Crystal; Symmetry; Case; Theory; Remark; Result
Lu1 O3 Y1; P3m1; (0001) biaxial strain, ε = +3%; PBE; -; "hole eff. mass (directional harmonic avg.) 0.911 mₑ; strain energy per atom 19.53 meV/atom; ⟨σ∥⟩ (tension positive) 7.555 GPa"
N2 Si1 Zn1; P2_1/c; (001) biaxial strain, ε = -1.5%; LDA; doubtful; hole eff. mass (directional harmonic avg.) 1.658 mₑ
In1 N8 Sc1 Y6; R-3m; -; PBEsol; -; hole eff. mass (directional harmonic avg.) 0.629 mₑ
As1 Ga2 In2 P3; R3m; [0001] axis strained uniaxially by -3%; rSCAN; -; hole eff. mass (directional harmonic avg.) 0.190 mₑ